Within DFT-LDA, a nanosheet of Br2 Cd1 I2 Pb1 [#12] (layer count 3) is found to have an electron affinity (EA) of 4.27 eV.
SrScPd2Al [I-4m2] was studied in DFT-LDA, where its density of states N(E) averaged over approximately EF ± 0.4 eV equals 0.730 states/eV per atom.
Cr1 F6 Mg1 [#149] was studied in GGA-PBEsol, where its density of states N(E) averaged over approximately EF ± 0.2 eV equals 0.839 states/eV per atom, its spin polarisation in the vicinity of the Fermi level equals 100 %, its shear modulus (VRH average) equals 37.31 GPa, its Hill-averaged Young's modulus equals 92.56 GPa, its c11 equals 92.71 GPa and its c12 equals 34.22 GPa.
Within r²SCAN, a (112̄0) slab of Cs3 Cu1 Rb2 Sb2 [#166] (film 12.5 angstroms in thickness) is found to have a calculated energy band gap of 0.64 eV.
Within WC, L12 AuCu₃ is found to have a density of states N(E) averaged over approximately EF ± 0.2 eV of 0.266 states/eV per atom and an avg. Fermi velocity vF of 8.551 10⁵ m/s.
When ZrSiO4 (zircon, I41/amd) is measured, the bulk modulus is 227 GPa. scheelite-type ZrSiO₄ was studied in MACE-MPA-0 (machine-learned potential), where its compression modulus equals 217 GPa.
Within GGA-PBEsol, a (100) slab of Er1 Ru2 Si2 [#139] (film 8.3 angstroms in thickness) (remark: doubtful) is found to have a density of states N(E) averaged over approximately EF ± 0.2 eV of 2.050 states/eV per atom.
A (112̄0) slab of Bi2 Cs3 Rb3 [#156] (film 16.1 angstroms in thickness) was studied in r²SCAN, where its surface energy γ equals 0.21 J/m2.